DFT results

When the zinc-blende Si₀.₅Sn₀.₅(110) surface (H-terminated 12.7 Å slab) is calculated with HSE06@PBE, the theoretical E_g (direct) is 1.519 eV.
When an ultrathin sheet of ordered Cd₀.₅Zn₀.₅Cl₂ (space group No. 10) (layer count 2) is calculated with PBE0@PBE, the theoretical E_g (direct) is 6.034 eV.